DFT results

| Crystal | Symmetry | Case | Functional | Remark | Result |
|---|---|---|---|---|---|
| Zn3In2S6 | P3m1 | electrons | r²SCAN + spin-orbit coupling | The undoped crystal's own electrons and holes change the coefficient by 10 μV/K or more up to 10¹⁸ per cm³ at 600 K and up to 10¹⁹ at 900 K, and the second set's often at heavier doping and lower temperature too. Those values hang on the gap, and on giving electrons and holes the same relaxation time. r2SCAN usually makes a gap too narrow. HSE06 gives these bands a gap of 0.74 eV | maximum PF/τ at 300 K 4.3 ×10¹⁰ W/(m K² s); maximum PF/τ at 600 K 12 ×10¹⁰ W/(m K² s); maximum PF/τ at 900 K 20 ×10¹⁰ W/(m K² s) |
| Al4As4SeZn | R3m, no. 160 | holes | r²SCAN + spin-orbit coupling | - | maximum PF/τ at 600 K 16 ×10¹⁰ W/(m K² s); maximum PF/τ at 900 K 33 ×10¹⁰ W/(m K² s) |
| SZn | P3m1, no. 156 | conduction electrons | HSE06 + spin-orbit coupling | - | maximum PF/τ at 300 K 1.8 ×10¹⁰ W/(m K² s); maximum PF/τ at 600 K 4.8 ×10¹⁰ W/(m K² s); maximum PF/τ at 900 K 8.2 ×10¹⁰ W/(m K² s) |
| K3O8Ta | I-42m, no. 121 | conduction electrons | HSE06 + spin-orbit coupling | - | maximum PF/τ at 300 K 8.0 ×10¹⁰ W/(m K² s); maximum PF/τ at 600 K 20 ×10¹⁰ W/(m K² s); maximum PF/τ at 900 K 26 ×10¹⁰ W/(m K² s) |
| F5H4K | I41/a, no. 88 | holes | HSE06 + spin-orbit coupling | The holes are so heavy that they may hop rather than move in bands, which the calculation assumes | maximum PF/τ at 300 K 3.1 ×10¹⁰ W/(m K² s); maximum PF/τ at 600 K 2.9 ×10¹⁰ W/(m K² s); maximum PF/τ at 900 K 2.8 ×10¹⁰ W/(m K² s) |
| Ca4SiN4 | P21/c | holes | HSE06 + spin-orbit coupling | - | maximum PF/τ at 300 K 7.2 ×10¹⁰ W/(m K² s); maximum PF/τ at 600 K 9.5 ×10¹⁰ W/(m K² s); maximum PF/τ at 900 K 10 ×10¹⁰ W/(m K² s) |
| AlAuSe2 | P42/m, no. 84 | conduction electrons | HSE06 + spin-orbit coupling | - | maximum PF/τ at 300 K 13 ×10¹⁰ W/(m K² s); maximum PF/τ at 600 K 38 ×10¹⁰ W/(m K² s); maximum PF/τ at 900 K 67 ×10¹⁰ W/(m K² s) |
| WMo3Se4S4 | P3m1 | electrons | HSE06 + spin-orbit coupling | - | maximum power factor divided by relaxation time at 600 K with a Seebeck coefficient magnitude of at least 100 μV/K 8.1 ×10¹⁰ W/(m K² s); maximum power factor divided by relaxation time at 900 K with a Seebeck coefficient magnitude of at least 100 μV/K 13 ×10¹⁰ W/(m K² s) |
| BaSeO4 | Pnma | holes | r²SCAN + spin-orbit coupling | The holes are so heavy that they may hop rather than move in bands, which the calculation assumes | maximum PF/τ at 900 K 14 ×10¹⁰ W/(m K² s) |
| InS3Si | C2/m, no. 12 | holes | HSE06 + spin-orbit coupling | - | maximum PF/τ at 300 K 14 ×10¹⁰ W/(m K² s); maximum PF/τ at 600 K 22 ×10¹⁰ W/(m K² s); maximum PF/τ at 900 K 26 ×10¹⁰ W/(m K² s) |
| MoS2Se4W2 | P3m1, no. 156 | holes | HSE06 + spin-orbit coupling | - | maximum power factor divided by relaxation time at 600 K with a Seebeck coefficient magnitude of at least 100 μV/K 6.6 ×10¹⁰ W/(m K² s); maximum power factor divided by relaxation time at 900 K with a Seebeck coefficient magnitude of at least 100 μV/K 16 ×10¹⁰ W/(m K² s) |
| Lu2O6Sr3 | I4/mmm, no. 139 | holes | HSE06 + spin-orbit coupling | - | maximum PF/τ at 300 K 18 ×10¹⁰ W/(m K² s); maximum PF/τ at 600 K 47 ×10¹⁰ W/(m K² s) |